DFT results

Crystal; Space group; Method; Result
orthorhombic ScMnRu; #74; r²SCAN; "modulus of rigidity (G) 50.4 GPa; Young's modulus E 134 GPa; Poisson coefficient 0.33; D_calc 6.88 g/cm³; bulk modulus of elasticity 131 GPa; universal elastic anisotropy (AU) 0.52"
LiPaVS4; Imma; r²SCAN; mean local plus induced spin moment per V atom 3 Bohr magnetons
YSc2; C2/m; r²SCAN; "modulus of rigidity (G) 29.8 GPa; Young's modulus E 74.4 GPa; Poisson coefficient 0.25; D_calc 3.57 g/cm³; bulk modulus of elasticity 48.7 GPa; universal elastic anisotropy (AU) 0.21"
monoclinic CsNiNbO2F4; #5; r2SCAN+U; "electron density-of-states effective mass 4.8 m_0; effective density of states in the conduction band at room temperature 2.7e+20 per cm³; splitting between the lowest CB and the next like-spin CB 0.00 eV; hole effective mass mp* 9.0 m_0; effective hole mass for density of states calculations 14 m_0; Nv at room temperature 1.3e+21 per cm³"
triclinic C10H13AgO2S2; #2; r2SCAN+rVV10 shifted to the HSE06 gap; "direct absorption onset at α = 1 μm⁻¹ 4.12 eV; calculated absorption onset relative to the band gap 0.37 eV; direct absorption onset at α = 10 μm⁻¹ 4.64 eV; direct absorption coefficient at 589 nm 0.00 per μm; ideal solar cell efficiency η (thickness L = 0.5 μm, direct absorption) 0.1 %"
orthorhombic MgCrB4; #71; r2SCAN with spin–orbit coupling; "magnetocrystalline anisotropy K 0.23 MJ/m³; magnetocrystalline anisotropy energy 0.072 meV per magnetic atom"
monoclinic C14H20O5; #4; HSE06; calculated energy band gap 5.4 eV
K3FeNp2O9; P-3m1; r²SCAN; "Fe-site μ_spin magnitude (incl. SOC) 3.85 Bohr magnetons; Np-site μ_spin magnitude (incl. SOC) 1.07 Bohr magnetons"